DFT results

Ti6AlSb (space group Pm-3), (312) surface by r2SCAN meta-GGA -> E_surf 1.82 J m-2
NiCoSi4 (space group P4/mmm, No. 123) by r2SCAN meta-GGA -> formation energy -0.42 eV atom⁻¹
A15 trimolybdenum silicide(221) by r2SCAN meta-GGA -> E_surf 3.03 J m-2
MgNaBO3(011) (space group C2/c, No. 15), sites: 1 by the study of adsorption in the RPA (on RPBE's orbitals and r2SCAN's structures) -> E_ads^RPA(H2O) -1.02 eV
LiGaS2 (space group Pna21), (110) surface by r2SCAN+rVV10 -> E_surf 0.68 J m-2
Nd3SbO7 (space group Cmcm, No. 63) by r2SCAN meta-GGA -> ρ_calc 7.00 g cm⁻³, decomposition energy ΔE_d (compound minus competing phases) -65 meV per atom
ScVO3 (space group Ibca), element: Li by r2SCAN+U -> avg. E_bind per interstitial Li atom 0.06 eV, V_avg for Li intercalation 0.06 V, ΔV/V_0 on Li insertion 1.6 %, inserted Li per f.u. 0.12, decomposition energy after filling with lithium (negative if stable) 51 meV per atom
ZrTi3 (space group P63/mmc) by DFT (PBEsol) -> magnetization M 0.00 μ_B/atom